First-principles data

o-HfO$_2$ in Pca2$_1$, ($\mathrm{V_{O}}$ + $\mathrm{Si_{Hf}}$) complex, charge +1, spin 1/2, on the O site with 4 Hf at a mean 2.18 Å, about C1 symmetry, nucleus: Si with 5 O at 1.74 to 1.86 Å, part of the defect, 3.77 Å from the atom with the most spin / r2SCAN on HSE06 geometries (remark: the electron may be partly the host's own; the isotropic part lacks core polarization) / ²⁹Si Fermi contact term -7.09 MHz / anisotropic HF interaction constant b for ²⁹Si (defined by A∥ = a + 2b) -0.39 MHz